K$_{2}$NaLiCu$_{4}$Se$_{4}$ (#12) was studied in rMS-RPBEl (remark: doubtful: it includes the strain energy of another functional's geometry), where its formation energy referenced to the P$\bar{3}$m1 phases of KNaCu$_{2}$Se$_{2}$ and KLiCu$_{2}$Se$_{2}$ equals 13.39 meV atom⁻¹.